bare Cu(110), reaction C4H9S* → C4H8 + SH* at a full inhibitor layer of butanethiol (bound by BuSH → C4H9S* + ½ H2; 5.6 per nm²), 1.08 nm² cell / transition-state theory on rev-vdW-DF2//r2SCAN+rVV10 (remark: r2SCAN+rVV10 missed its lab check on layers' densities and losses; a surface atom is also pulled from its site; other bonds change too; with estimated vibrations) / log10 of the reverse rate constant in s⁻¹ at 250 °C: 7.6 / −k$_{B}$ d ln k$_{des}$/d(1/T) of the gaseous product at 250 °C: 0.45 eV / log10(k$_{des}$/s⁻¹) of the gaseous product at 250 °C: 12.8
clean W(110), reaction C4H11Si* → C4H9* + H2Si* at a full inhibitor layer of butylsilane (bound by SiH3(nBu) → SiC4H11* + ½ H2; 4.7 per nm²), surface cell area 1.48 nm² / transition-state theory on rev-vdW-DF2//r2SCAN+rVV10 (remark: r2SCAN+rVV10 missed its lab check on layers' densities and losses; a higher saddle may lie on the way; the products may lie far above their lowest places; with estimated vibrations) / log10 of the reverse rate constant in s⁻¹ at 250 °C: 9.2
clean Mo(110), reaction MoF6 → MoF4* + F* + F* at a full inhibitor layer of acetylacetone (enol) (bound by Hacac → C5H7O2* + ½ H2; 3.3 per nm²), at a gas pressure of 10 Pa, in a 1.54 nm² simulation cell / transition-state theory on optB88-vdW//r2SCAN+rVV10 (remark: not checked against measurements; each molecule is taken to wait as the bound ion; the inhibitors move aside, over an unknown barrier; with estimated vibrations) / log10 of the reverse rate constant in s⁻¹ at 400 °C: 10.5
amorphous HfO$_{2}$ surface bearing 6.7 OH groups per nm², reaction HfCl4 → HfCl3* + Cl* at a full inhibitor layer of butanoic acid (bound by nPrCOOH + OH* → C4H7O2* + H2O; 5.0 per nm²), at a gas pressure of 10 Pa, in a 1.19 nm² simulation cell / transition-state theory on rev-vdW-DF2//r2SCAN+rVV10 (remark: not checked against measurements; from a constrained structure, not a true saddle; in the adsorbed product the ligand only bridges to the surface; one patch of a glass that a learned potential made; other bonds change too; the inhibitors move aside, over an unknown barrier; the top may be a constrained point on the way into the layer; the top of the way in, as none of the reaction's own was located; with estimated vibrations) / log10 of the reverse rate constant in s⁻¹ at 250 °C: -1.2
TiN(100) (clean surface), reaction Ru(tmm)(CO)3 → Ru(tmm)(CO)2* + CO* (Ru(tmm)(CO)3 = tricarbonyl(trimethylenemethane)ruthenium) at a full inhibitor layer of isopropanol (bound by iPrOH → C3H7O* + ½ H2; 5.0 per nm²), at a gas pressure of 10 Pa, in a 1.78 nm² simulation cell / transition-state theory on rev-vdW-DF2//r2SCAN+rVV10 (remark: not checked against measurements; with estimated vibrations) / log10 of the reverse rate constant in s⁻¹ at 250 °C: -0.2
clean Ru(0001), reaction [C4H6O2]H* + RuO4 → [C4H6O2]ORuO2(OH)* at a full inhibitor layer of butanoic acid (bound by nPrCOOH → C4H7O2* + ½ H2; 6.3 per nm²), at a gas pressure of 10 Pa, in a 1.57 nm² simulation cell / transition-state theory on optB88-vdW//r2SCAN+rVV10 (remark: not checked against measurements; an unconfirmed saddle; with estimated vibrations) / log10 of the reverse rate constant in s⁻¹ at 250 °C: -6.3 / log10 of the reactive sticking probability at 250 °C: -10.3
methylated amorphous SiO2 (a model of SiOCH), with 2.8 Si-CH3 and 1.4 OH per nm², reaction O-H* + Ru(acac)2(CO)2 → O-Ru(acac)(CO)2* + Hacac (Ru(acac)2(CO)2 = bis(acetylacetonato)dicarbonylruthenium) at a full inhibitor layer of acetic acid (bound by AcOH + OH* → C2H3O2* + H2O; 0.7 per nm²), 1.45 nm² cell, gas at 10 Pa / transition-state theory on ωB97M-V//r2SCAN+rVV10 (remark: not checked against measurements; from a constrained structure, not a true saddle; one patch of a glass that a learned potential made; the slab may have a lower form; the top may be a constrained point on the way into the layer; with estimated vibrations) / log10 of the reverse rate constant in s⁻¹ at 250 °C: 8.6 / log10 of the reactive sticking probability at 250 °C: -16.2
wurtzite-type CoO(0001) surface with a bridging OH coverage of 5.7 nm⁻² (model of the native oxide of Co), reaction Ru(tmm)(CO)3 → C7H5O3Ru* + H* (by C-H scission, and then H2O leaves to the gas; Ru(tmm)(CO)3 = tricarbonyl(trimethylenemethane)ruthenium) at a full inhibitor layer of aniline (bound by aniline + OH* → C6H6N* + H2O; 3.6 per nm²), at a gas pressure of 10 Pa, in a 1.40 nm² simulation cell / transition-state theory on rev-vdW-DF2//r2SCAN+rVV10 (remark: not checked against measurements; an upper limit; from a constrained structure, not a true saddle; other bonds change too; this method nearly closes the oxide's gap; with estimated vibrations) / log10 of the reverse rate constant in s⁻¹ at 250 °C: 9.0
a-Al$_{2}$O$_{3}$ with 7.2 OH nm⁻², bearing O-Ru(C$_{5}$H$_{5}$)* from O-H* + RuCp2 → O-Ru(C$_{5}$H$_{5}$)* + CpH, reaction Ru(C5H5)* + H2 → RuH(C5H5)* + H* (with that H on an atom that held the fragment), at a gas pressure of 10 Pa, in a 1.11 nm² simulation cell / transition-state theory on optB88-vdW//r2SCAN+rVV10 (remark: not checked against measurements; one patch of a glass that a learned potential made; the slab has a lower form) / log10 of the reverse rate constant in s⁻¹ at 250 °C: 8.5